First-principles data

Formula; System; Theory; Remark; Result
CH2NH2 on the Al-terminated (110) surface of Al3Ta; -; rev-vdW-DF2; -; "Bader charge on the adsorbate (net) -0.81 e; Δφ on adsorption at 1.4 nm² per adsorbate -0.40 eV; top harmonic vibrational frequency of the adsorbed species 3372 cm^-1"
SiH2(NEt2)2 adsorbed on bare NiSi(010), in the setting Pnma, whose b is the shortest axis; undissociated, 0.44 molecules/nm²; r2SCAN+rVV10; "the thin slab distorts; the surface is metastable, as it has a lower form"; "Bader charge on the adsorbate (net, positive for electron loss) -0.18 e; adsorption-induced work function change -0.89 eV"
Si-terminated PtSi(011) slab (axes b < a < c) carrying adsorbed PtCl(CO)2; -; rev-vdW-DF2; "a bond is so stretched that an adsorbate may be little more than its pieces; some starts fell apart, so it may be short-lived"; "Bader charge on the adsorbate (net) -1.75 e; Δφ on adsorption at 1.58 nm² per adsorbate 0.30 eV; top harmonic vibrational frequency of the adsorbed species 1767 cm^-1"
atomic Cl adsorbed on fluorinated monoclinic HfO2(-111), with 18.3 F per nm²; coverage 0.76 per nm²; r2SCAN+rVV10; "the surface is metastable, as it has a lower form; a bond of the surface opens"; "Bader charge on the adsorbate (net, positive for electron loss) -0.02 e; adsorption-induced vacuum level shift 0.01 eV; size of the Hirshfeld-partitioned spin moment on the adsorbed species 0.83 Bohr magnetons"
RuCpEt(CO)2 adsorbed on α-cristobalite SiO2(101) with 2.4 OSiMe3 and 2.4 OH per nm²; undissociated, 0.61 molecules/nm²; r2SCAN+rVV10; one of several forms of this termination; "Bader charge on the adsorbate (net, positive for electron loss) -0.01 e; adsorption-induced vacuum level shift -0.54 eV"
H2S on clean Ru(0001); undissociated, 0.99 molecules/nm²; r2SCAN+rVV10; at best metastable, as a reacted form is lower in r2SCAN+rVV10; "Bader charge on the adsorbate (net, positive for electron loss) -0.03 e; adsorption-induced work function change -0.76 eV"
CH3N(CH2)NH2 adsorbate on Cu(111); -; rev-vdW-DF2; -; "Bader charge on the adsorbate (net) -0.20 e; Δφ on adsorption at 0.9 nm² per adsorbate -1.39 eV; top harmonic vibrational frequency of the adsorbed species 3341 cm^-1"
atomic N adsorbed on chlorinated rutile TiO2(110), with 2.6 terminal Cl and 2.6 bridging Cl per nm²; at an adsorbate coverage of 0.87 per square nanometre; r2SCAN+rVV10; "at best metastable, as a reacted form is lower in r2SCAN+rVV10; a bond of the surface opens"; "Bader charge on the adsorbate (net, positive for electron loss) -0.28 e; adsorption-induced vacuum level shift -0.09 eV; size of the Hirshfeld-partitioned spin moment on the adsorbed species 0.39 Bohr magnetons"
cyclo[CCHCHCHCH] adsorbed on Si-terminated TiSi(210) (axes b < c < a); -; rev-vdW-DF2; -; "Bader charge on the adsorbate (net) -1.26 e; Δφ on adsorption at 0.97 nm² per adsorbate -0.36 eV; top harmonic vibrational frequency of the adsorbed species 3144 cm^-1"
MeNH2 adsorbed on bare CoSi2(111), ending in a Si-Co-Si trilayer; undissociated, 0.91 molecules/nm²; r2SCAN+rVV10; -; "Bader charge on the adsorbate (net, positive for electron loss) 0.00 e; adsorption-induced work function change -1.19 eV"
atomic H adsorbed on Ir(111) precovered with 1.9 (MeCp) per nm²; 1.61 nm² cell; rev-vdW-DF2; -; "Bader charge on the adsorbate (net) -0.11 e; work function change upon adsorption, ΔΦ 0.01 eV; top harmonic vibrational frequency of the adsorbed species 2093 cm^-1"
CH3CH(CH2)NCHCNC(CH2)CH2 adsorbate on Ni(111); -; rev-vdW-DF2; -; "Bader charge on the adsorbate (net) -1.18 e; Δφ on adsorption at 1.32 nm² per adsorbate -0.90 eV; top harmonic vibrational frequency of the adsorbed species 3077 cm^-1"
EtOH adsorbed on diamond(100)-(2×1), with one H on each dimer atom; undissociated, 0.99 molecules/nm²; r2SCAN+rVV10; -; "Bader charge on the adsorbate (net, positive for electron loss) -0.01 e; adsorption-induced vacuum level shift -0.04 eV"
MeCHO adsorbed on amorphous Al2O3 with 7.2 OH per nm²; undissociated, 0.90 molecules/nm²; r2SCAN+rVV10; "one small patch, and a learned potential made the glass; the surface is metastable, as it has a lower form; at best metastable, as a reacted form is lower in r2SCAN+rVV10"; "Bader charge on the adsorbate (net, positive for electron loss) 0.00 e; adsorption-induced vacuum level shift -0.80 eV"
CH3C(CH)CH2 on the Si-terminated (110) surface of Mo3Si; -; rev-vdW-DF2; -; "Bader charge on the adsorbate (net) -1.41 e; Δφ on adsorption at 1.35 nm² per adsorbate -0.50 eV; top harmonic vibrational frequency of the adsorbed species 3027 cm^-1"
AlHMe2 adsorbed on Si(100)-(2×1), with one Cl on each dimer atom; undissociated, 0.85 molecules/nm²; r2SCAN+rVV10; at best metastable, as a reacted form is lower in r2SCAN+rVV10; "Bader charge on the adsorbate (net, positive for electron loss) 0.07 e; adsorption-induced vacuum level shift -0.02 eV"
SiBrCl on the Si-terminated (10-12) surface of NbSi2; -; rev-vdW-DF2; -; "Bader charge on the adsorbate (net) -0.33 e; Δφ on adsorption at 1.53 nm² per adsorbate -0.02 eV; top harmonic vibrational frequency of the adsorbed species 525 cm^-1"
HfCl4 adsorbed on TiN(111) whose next N layer is made up entirely of O, with one H per three O, attached to O; undissociated, 1.08 molecules/nm²; r2SCAN+rVV10; an idealized termination; "Bader charge on the adsorbate (net, positive for electron loss) -0.06 e; adsorption-induced work function change 2.08 eV"
ZrCl4 adsorbed on clean Ge(100)-(2×2), primitive cell, buckled dimers; undissociated, 0.78 molecules/nm²; r2SCAN+rVV10; -; "Bader charge on the adsorbate (net, positive for electron loss) -0.30 e; adsorption-induced vacuum level shift 0.44 eV"
TiCl4 adsorption on AlN(0001) with F coverage of three quarters relative to the top Al atoms; undissociated, 1.00 molecules/nm²; r2SCAN+rVV10; "the slab has an unscreened polarization field; a bond of the surface opens"; "Bader charge on the adsorbate (net, positive for electron loss) 0.00 e; adsorption-induced vacuum level shift 0.39 eV"
surface-bound MoO2(HCl)(NH)Cl on (001)-oriented, Mo/N-terminated beta-phase Mo2N; -; rev-vdW-DF2; some starts fell apart, so it may be short-lived; "Bader charge on the adsorbate (net) -1.73 e; Δφ on adsorption at 1.08 nm² per adsorbate 0.23 eV; top harmonic vibrational frequency of the adsorbed species 3403 cm^-1"
B2H6 adsorbed on OH-terminated 4H-SiC(0001), with one OH on each top Si atom; undissociated, 1.02 molecules/nm²; r2SCAN+rVV10; an idealized termination; "Bader charge on the adsorbate (net, positive for electron loss) 0.00 e; adsorption-induced vacuum level shift 0.03 eV"
CoCp(CO)2 adsorbed on Co/Si-terminated CoSi(100) precovered with 20.5 Co per nm²; surface cell area 1.56 nm²; rev-vdW-DF2; "a pose with a barely broken bond is lower; an adsorbed state may be short-lived; it may split as it lands"; "Bader charge on the adsorbate (net) -1.24 e; work function change upon adsorption, ΔΦ -0.26 eV; top harmonic vibrational frequency of the adsorbed species 3091 cm^-1"
C(ads) on Rh(111) predosed with N to 6.0 atoms per nm²; surface cell area 1.01 nm²; rev-vdW-DF2; the layer has a lower arrangement that the search missed; "Bader charge on the adsorbate (net) -0.33 e; work function change upon adsorption, ΔΦ 0.08 eV; top harmonic vibrational frequency of the adsorbed species 626 cm^-1"